Task: estimate the PBEsol result for ScIn2GaN4 (space group C2/m) (+3% biaxial strain in the (010) plane, other dimensions held).
Answer: computed bandgap energy 0.51 eV

Q: What does BEEF-vdW give for iridium monoboride (space group Pnma) (remark: doubtful)?
A: The computed bandgap energy is 0.00 eV.